B2GP-PLYP-D3(BJ)//ωB97X-D3(BJ) run on the gas-phase ion-pair formation e⁻ + SiH2BrI → SiHBrI⁺ + H⁻ + e⁻ (remark: not checked against measurements) finished: thermochemical onset at 0 K = 10.57 eV
B2GP-PLYP-D3(BJ)//ωB97X-D3(BJ) run on gas-phase ion-pair formation e⁻ + InMe2(nBu) → InMe2⁻ + nBu⁺ (rearranged) + e⁻ (remark: not checked against measurements) finished: thermochemical onset at 0 K = 8.33 eV
B2GP-PLYP-D3(BJ)//ωB97X-D3(BJ) run on gas-phase dissociative ionization e⁻ + SiH2(NCMe) → SiH2⁺ + MeCN + 2 e⁻, NCMe: acetonitrile (remark: not checked against measurements) finished: thermochemical onset at 0 K = 9.81 eV
PBE0-D3(BJ)//ωB97X-D3(BJ) run on the gas-phase dissociative ionization e⁻ + B(tBu)Cl2 → BCl2⁺ + tBu + 2 e⁻ (remark: not checked against measurements) finished: thermochemical onset at 0 K = 11.34 eV
ωB97M-V//ωB97X-D3(BJ) run on gas-phase dissociative ionization e⁻ + tBuF → tBu + F⁺ + 2 e⁻, parent molecule: tert-butyl fluoride finished: thermochemical onset at 0 K = 22.41 eV
r2SCAN-D4//ωB97X-D3(BJ) run on gas-phase dissociative ionization e⁻ + ZrCl2(OMe)2 → ZrCl(OMe)2⁺ + Cl + 2 e⁻ (remark: not checked against measurements) finished: thermochemical onset at 0 K = 11.54 eV
r2SCAN-D4//ωB97X-D3(BJ) run on Os⁺ + I + 2e⁻ channel of gas-phase OsI electron ionization (remark: not checked against measurements; an electronic state is unsure) finished: thermochemical onset at 0 K = 11.02 eV
r2SCAN-D4//ωB97X-D3(BJ) run on the gas-phase dissociative ionization e⁻ + BCl(OMe) → B(OMe) + Cl⁺ + 2 e⁻ (remark: not checked against measurements) finished: thermochemical onset at 0 K = 16.56 eV